Computed values

r2SCAN on HSE06 geometries gives Cu on B's site in BN in F-43m (charge 0, spin 1, about C2v symmetry, nucleus: N with 4 B at 1.55 to 1.57 Å, 3.98 Å from the atom with the most spin, mean of 2 alike) (remark: in a test radical the isotropic part was over 25% off the all-electron value) a ¹⁴N isotropic hyperfine coupling constant of 2.83 MHz and a ¹⁴N dipolar HFCC A_dip (A∥ = A_iso + 2A_dip) of 0.95 MHz.